We ran r²SCAN on CaSiF6 [R-3] (+2% uniaxial strain along [0001], other dimensions held) (remark: doubtful: it relaxed to a cell whose proportions differ from the given one's by over 8%) and found that its strong optical absorption onset E$_{onset}$ at 10 μm⁻¹ is 9.835 eV, its 589 nm reflectivity is 2.398 %, its n(589 nm) is 1.367, its k at 589 nm is 0.000, its n(193 nm) is 1.427 and its k at 193 nm is 0.000.